Computed values

With DFT (PBEsol), we obtain for ScIn4N5 [I4/m] an electron effective mass m* of 0.13 mₑ.
Calculations on RuPt3Cu2Al2 [Fmmm] with BEEF-vdW yield a ΔHf of -0.52 eV/atom.
Calculations on Rh incorporated on the Ir sublattice in Ir₄Cu₃O₁₂ [Im-3, No. 204] (1 in 8) with DFT (r2SCAN) yield a lattice constant a of 7.355 Å and a ⟨dNN⟩ (dopant site, 6-fold coordination) of 2.003 Å.
With hybrid DFT (HSE06), we obtain for the (0001) Ti₃AsSe₃ surface [P6₃/m, No. 176] (7.0 Å film) a theoretical Eg^dir of 0.522 eV.
Calculations on a neutral W-on-Te antisite defect in WMo₂S₅Te [P3m1, No. 156] (36-atom cell, from the pure elements) with PET-OMat-S (machine-learned potential) (remark: doubtful: it includes the strain energy of another functional's geometry) yield a formation energy E_f of 3.59 eV.
Calculations on Cu substituting for Ru in Ru2NiB2 [P4/mbm] (1 in 16) with DFT (PBEsol) yield a D(E) averaged from about 0.4 eV below to about 0.4 eV above EF of 0.627 states/eV per atom.
Calculations on a neutral As vacancy (next to 4 B) in InB5P3As3 [Cm] (36-atom cell) with hybrid DFT (HSE06) yield a D(E) averaged from about 0.4 eV below to about 0.4 eV above EF of 0.136 states/eV per atom.
Calculations on the (11-20) surface of KCaSbI6 [P312] (15.7 Å film) with DFT (PBEsol) yield an ionization potential of 6.21 eV.